GGA-PBEsol run on Ta(110) surface [Im-3m, no. 229], thickness t = 4.6 Å finished: electron work function = 4.7 eV; vs experiment: work function 4.8 eV (bcc, single crystal, (110) face, thermionic emission)
vdW-DF-C09 run on KLaHf2O6 [I-42m, no. 121], neutral La_Hf, supercell size: 40 atoms (remark: doubtful: the moment doesn't fit the electron count, so bands are partly filled on this k-mesh) finished: total spin magnetic moment of the cell = 0.851 μ_B, largest on-site spin moment = 0.070 μ_B
GGA-PBE run on ordered CrSe0.5Te0.5 [P-3m1, no. 164], neutral Se_Te, supercell size: 32 atoms finished: average outward relaxation of the first-neighbor shell around the defect = -0.108 Å, largest displacement magnitude among host-lattice atoms = 0.115 Å
r2SCAN meta-GGA run on ScBi2FeO6 [R3, no. 146], neutral Va_O (site 1 of 2), supercell size: 30 atoms, reference: pure elements (remark: not the ground state; doubtful: it includes the strain energy of another functional's geometry) finished: energy of formation = 4.6 eV
r2SCAN meta-GGA run on GdCo3Ni2 [P6/mmm] (remark: doubtful: it includes the strain energy of another functional's geometry) finished: formation enthalpy = -0.1 eV/atom
MACE-MPA-0+D3(BJ) (machine-learned potential) run on YNbO4 [P21, no. 4], neutral Va_O (site 4 of 4), supercell size: 24 atoms, reference: pure elements finished: energy of formation = 5.2 eV
r2SCAN meta-GGA run on Ba2SnPbO6 [I4/m, no. 87] finished: average volume per atom = 15 Å³/atom
GGA-PBEsol run on MoSi2-type Au2Al [I4/mmm], (001) surface, 8.7 Å film finished: nearest-neighbor distance averaged over all atoms = 2.708 Å, height difference between the highest and lowest nuclei in the film = 7.110 Å, minimum nearest-neighbour distance = 2.673 Å